Task: estimate the AM05 result for Zr substituting for Hf (site 3 of 3) in Hf3NbMo2N6 [R3] (1 in 12) (remark: doubtful: it includes the strain energy of another functional's geometry).
Answer: energy of substitution 0.07 eV

Q: What does r2SCAN give for a zinc-on-aluminum substitution in Al2CaSe4 [Cccm, No. 66] (1-in-12 replacement)?
A: The energy of substitution is 2.19 eV.

Task: estimate the r2SCAN result for a manganese-on-titanium substitution (next to 8 Rh and 4 Ti) in AuRh2Ti3 [P4/mmm, No. 123] (1-in-12 replacement).
Answer: energy of substitution 0.31 eV

Q: What does r2SCAN+rVV10 give for a zirconium-on-titanium substitution (site 2 of 2) in SnTi4PN2 [P-6m2, No. 187] (1-in-16 replacement)?
A: The energy of substitution is 0.13 eV.

Q: What does TM give for an oxygen-on-nitrogen substitution in Zr3GeN [Cmcm, No. 63] (1-in-6 replacement) (remark: doubtful: it includes the strain energy of another functional's geometry)?
A: The energy of substitution is -1.70 eV.

Task: estimate the rev-vdW-DF2 result for a gallium-on-hafnium substitution in 1T-hafnium ditelluride (1-in-9 replacement) (remark: doubtful: it includes the strain energy of another functional's geometry).
Answer: energy of substitution 2.65 eV

Task: estimate the PBEsol result for a sulfur-on-nitrogen substitution in RuZr4N2 [Cmcm, No. 63] (1-in-8 replacement) (remark: doubtful: it relaxed to a cell whose proportions differ from the given one's by over 8%).
Answer: energy of substitution 0.94 eV

Task: estimate the HSE06 result for a germanium-on-indium substitution (site 4 of 6) in AlIn6Sb7 [Cm, No. 8] (1-in-18 replacement) (remark: doubtful: it includes the strain energy of another functional's geometry).
Answer: energy of substitution 1.34 eV

Task: estimate the MACE-MPA-0 (machine-learned potential) result for a tungsten-on-hafnium substitution (site 1 of 2) in Hf4MgSe8 [R-3m, No. 166] (1-in-8 replacement).
Answer: energy of substitution 3.55 eV

Task: estimate the PET-MAD-S 1.6 (machine-learned potential) result for W substituting for Zr in MgSc2Zr [P4/mmm] (1 in 8).
Answer: energy of substitution 0.98 eV

Q: What does r2SCAN give for Si substituting for Sn (site 4 of 4) in Au5Cu3Sn8 [P-3m1] (1 in 24)?
A: The energy of substitution is 0.79 eV.

Q: What does r2SCAN give for an arsenic-on-aluminum substitution (6-fold site) in Al3Cu2 [P-3m1, No. 164] (1-in-18 replacement) (remark: doubtful)?
A: The energy of substitution is 1.11 eV.

Q: What does PET-OMAD-S (machine-learned potential) give for Sn substituting for Hf in Ba3ScHf2O9 [P-3m1] (1 in 4)?
A: The energy of substitution is 5.55 eV.

Task: estimate the r2SCAN result for a palladium-on-cobalt substitution in Co2ZrBSi [I4mm, No. 107] (1-in-10 replacement).
Answer: energy of substitution 0.42 eV

Q: What does LDA give for a sulfur-on-oxygen substitution (site 3 of 3) in lanthanum zinc titanate [P21/c, No. 14] (1-in-24 replacement) (remark: doubtful: it includes the strain energy of another functional's geometry)?
A: The energy of substitution is 4.01 eV.

Q: What does PBEsol give for Ni substituting for Pt in C15 LaPt2 [Fd-3m] (1 in 16)?
A: The energy of substitution is 0.94 eV.

Task: estimate the BEEF-vdW result for Au substituting for Ru in La5Ru2 [P-1] (1 in 8) (remark: doubtful: it includes the strain energy of another functional's geometry).
Answer: energy of substitution -0.73 eV

Task: estimate the r2SCAN result for Ca substituting for Ba in BaAgBi [P63/mmc] (1 in 8).
Answer: energy of substitution 0.76 eV

Task: estimate the PET-MAD-S 1.6 (machine-learned potential) result for a bismuth-on-aluminum substitution in β1-AlCu3 [Fm-3m, No. 225] (1-in-8 replacement).
Answer: energy of substitution 2.42 eV

Task: estimate the PBEsol result for a palladium-on-silver substitution in Al7Ag [Fm-3m, No. 225] (1-in-4 replacement).
Answer: energy of substitution -1.56 eV

Task: estimate the MS1 result for a tungsten-on-rhenium substitution in Re2K4OCl10 [Fmmm, No. 69] (1-in-4 replacement) (remark: not the ground state; doubtful: it includes the strain energy of another functional's geometry).
Answer: energy of substitution -1.40 eV

Task: estimate the r2SCAN result for a copper-on-zinc substitution in Zn2Pd3Hf3 [P63/mcm, No. 193] (1-in-8 replacement).
Answer: energy of substitution 0.54 eV

Q: What does HSE06 give for a selenium-on-chlorine substitution in KClF2 [R-3m, No. 166] (1-in-8 replacement) (remark: doubtful: it includes the strain energy of another functional's geometry)?
A: The energy of substitution is 0.43 eV.

Q: What does HSE06 give for a sulfur-on-oxygen substitution (next to 2 Sn and 2 Zn) in SnHfZn4O8 [P2/m, No. 10] (1-in-16 replacement)?
A: The energy of substitution is 2.74 eV.